formula  theory  TS N···H distance (bond cleavage) [angstrom]  ν‡ (magnitude of the imaginary frequency, fixed slab) [1/cm]  net Bader charge of the adsorbate at the transition state [e]  change in forward activation energy on including zero-point energy [eV]
CH2NH2* dissociation to CH2NH* and H* on the Mo/N termination of β-Mo2N(001)  rev-vdW-DF2  1.49  1277  -0.74  -0.24
the reaction CHNH2* → CHNH* + H* on N-terminated ε-TaN(10-11)  rev-vdW-DF2  1.31  1360  -0.80  -0.15